First-principles data

Within perturbation theory (r2SCAN), cubic Sr₃SbBr₃ (space group Pm3̄m, cubic) is found to have a high-frequency dielectric constant ε_∞ used in the AMSET calculation of 4.3.

hexagonal InS (space group P6₃/mmc, hexagonal) was studied in perturbation theory (r2SCAN), where its high-frequency dielectric constant ε_∞ used in the AMSET calculation equals 6.2.

MgHgTe2 (space group I-42d) (temperature: 600, bands: hse06, carriers: holes, doping: 19) was studied in perturbation theory (r2SCAN), where its high-frequency dielectric constant ε_∞ used in the AMSET calculation equals 7.6.

cubic Cs₂SnBr₆ (space group Fm3̄m, cubic) was studied in perturbation theory (r2SCAN), where its high-frequency dielectric constant ε_∞ used in the AMSET calculation equals 3.2.

AlSiS (space group R-3m) (temperature: 900, bands: hse06, carriers: electrons, doping: 19) was studied in perturbation theory (r2SCAN), where its high-frequency dielectric constant ε_∞ used in the AMSET calculation equals 6.6.

tetragonal RbMg₄P₃ (space group P4/mmm, tetragonal) was studied in perturbation theory (r2SCAN), where its high-frequency dielectric constant ε_∞ used in the AMSET calculation equals 5.8.

Within perturbation theory (r2SCAN), trigonal ordered Mg₀.₅Zn₀.₅Se₀.₅S₀.₅ (space group P3m1, trigonal) is found to have a high-frequency dielectric constant ε_∞ used in the AMSET calculation of 4.9.

Within perturbation theory (r2SCAN), cubic antiperovskite Ca₃BiN (temperature: 600, bands: hse06, carriers: electrons, doping: 19) is found to have a high-frequency dielectric constant ε_∞ used in the AMSET calculation of 9.7.

Within perturbation theory (r2SCAN), tetragonal MgBeSi₂As₄ (space group I4̄, tetragonal) (temperature: 900, bands: hse06, carriers: holes, doping: 19) is found to have a high-frequency dielectric constant ε_∞ used in the AMSET calculation of 9.4.

Within perturbation theory (r2SCAN), Sn2P2Se6 (space group P21/c) (temperature: 600, bands: hse06, carriers: electrons, doping: 19) is found to have a high-frequency dielectric constant ε_∞ used in the AMSET calculation of 10.0.

Within perturbation theory (r2SCAN), trigonal ordered Mg₀.₂Zn₀.₈S (space group P3m1, trigonal) is found to have a high-frequency dielectric constant ε_∞ used in the AMSET calculation of 5.0.

Within perturbation theory (r2SCAN), tetragonal Ag₂MgGeS₄ (space group I4̄, tetragonal) is found to have a high-frequency dielectric constant ε_∞ used in the AMSET calculation of 5.7.